compound; symmetry; method; result; experiment
SrLaNiRuO6; Pc, #7; hybrid DFT (HSE06); calculated minimum direct band gap 2.67 eV; -
K2Ga4O7; P-31m; hybrid DFT (HSE06); calculated minimum direct band gap 4.93 eV; -
thortveitite-type cadmium pyrovanadate; -; hybrid DFT (HSE06); "calculated minimum direct band gap 4.20 eV; calculated fundamental gap including spin–orbit effects 3.95 eV"; -
cubic SrF2; Fm-3m; hybrid DFT (HSE06); "calculated minimum direct band gap 9.12 eV; calculated fundamental gap including spin–orbit effects 9.02 eV"; -
Ag2MgSiSe4; I-4; hybrid DFT (HSE06); "calculated minimum direct band gap 2.27 eV; calculated fundamental gap including spin–orbit effects 2.13 eV; ρ_calc 4.79 g/cm³; decomposition energy ΔE_d (compound minus competing phases) 0 meV/atom"; -
Hg3BeS4; I-42m, #121; hybrid DFT (HSE06); "calculated minimum direct band gap 1.38 eV; calculated fundamental gap including spin–orbit effects 1.37 eV"; -
CaGeO3 perovskite; Pnma; hybrid DFT (HSE06); calculated minimum direct band gap 3.93 eV; -
Cu2InGaS4; I-42m; hybrid DFT (HSE06); "calculated minimum direct band gap 1.43 eV; calculated fundamental gap including spin–orbit effects 1.42 eV"; -
MgInI3; Cmcm; hybrid DFT (HSE06); "calculated minimum direct band gap 3.49 eV; calculated fundamental gap including spin–orbit effects 3.00 eV"; -
GaAlN2; Pna21; DFT (r2SCAN); calculated minimum direct band gap 3.59 eV; -
MgGeP2 (magnesium germanium diphosphide); I-42d, #122; hybrid DFT (HSE06); "calculated minimum direct band gap 2.11 eV; calculated fundamental gap including spin–orbit effects 2.10 eV"; MgGeP2 (sphalerite, F-43m): band gap 2.0 eV
ZnBe4Te5; I-4, #82; hybrid DFT (HSE06); "calculated minimum direct band gap 3.27 eV; calculated fundamental gap including spin–orbit effects 2.44 eV"; -